DFT results

Task: estimate the r2SCAN ΔSCF on r2SCAN+rVV10 geometries result for a C atom (in CHO2; bonded to H and 2 O) of reacted HCOOH (split into CHO2 (on Zn) and H (on O)) on fluorinated wurtzite ZnO(10-10), with 11.9 F per nm² (surface coverage 0.75 nm⁻²) (remark: its lab check passed, but had no case like this; the surface is metastable, as it has a lower form; other products may be lower; less sure, as electrons probably drifted into a level that the hole pulls down).
Answer: C 1s binding energy (referenced to the vacuum level of the adsorbate-free surface, calibrated to one measured line) 295.22 eV

Q: What does PBEsol ΔSCF on r2SCAN+rVV10 geometries give for a C atom (bonded to O and Ru) of intact adsorbed tricarbonyl(1,3-cyclohexadiene)ruthenium on adsorbate-free Cu (111) facet (surface coverage 1.14 nm⁻²) (remark: its lab check passed, but had no case like this; at best metastable, as a reacted form is lower)?
A: The BE(C 1s) relative to the Fermi edge with single-line experimental calibration is 286.68 eV.

Task: estimate the PBEsol ΔSCF on r2SCAN+rVV10 geometries result for a C atom (bonded to 3 H and C; 1.8 Å above the adsorbate-free surface's top heavy atom) of intact adsorbed Hf(MeCp)2Me(OMe) on surface of dried amorphous SiO$_2$, with exposed Si atoms under strain and 1.4 free OH per square nanometre (surface coverage 0.69 nm⁻²) (remark: its lab check passed, but had no case like this; one small patch, and a learned potential made the glass; the surface is metastable, as it has a lower form).
Answer: C 1s binding energy (referenced to the vacuum level of the adsorbate-free surface, calibrated to one measured line) 290.41 eV

Q: What does r2SCAN ΔSCF on r2SCAN+rVV10 geometries give for a C atom (bonded to 3 C and Pt) of gaseous trimethyl(methylcyclopentadienyl)platinum (Pt(MeCp)Me3) (single molecule in vacuum) (remark: its lab check passed, but lacked some of these elements)?
A: The vacuum-referenced C 1s core-level binding energy calibrated against one experimental peak is 290.53 eV, the E$_B$(C 1s) − E$_B$(C 1s of C bonded to 4 H in gas-phase CH$_4$) is -0.31 eV, the C 1s BE shift, initial-state part (reference: C bonded to 4 H in gas-phase CH$_4$) is 1.55 eV and the electronic relaxation part of the carbon 1s XPS shift, referenced to C attached to 4 H in CH$_4$ vapour is -1.86 eV.